Calculated properties

Task: estimate the LAK ΔSCF on r²SCAN geometries result for an In atom (neighbours O at 2.11, 2.17, 2.20, 2.32 and 2.40 Å; H at 1.82 Å; nearest metal Ga at 3.04 Å; 1.82 Å from the defect) at an O vacancy holding one H (charge -1; as H on metal; the missing O was bonded to 2 In and 1 Ga; nearest metals In at 1.9 Å, In at 2.5 Å, Ga at 3.1 Å, Ga at 3.7 Å and Ga at 3.8 Å) in a-InGaZnO4 (remark: not checked against measurements; a learned potential made the glass; it may ionize in a larger cell; metals trap two of the electrons, and in HSE06 such forms are almost never as stable as charge +1; without the cell's charged background, about 0.2 eV higher per unit of positive charge).
Answer: core-level In 3d binding-energy shift (relative to its element's mean in the defect-free film) -0.44 eV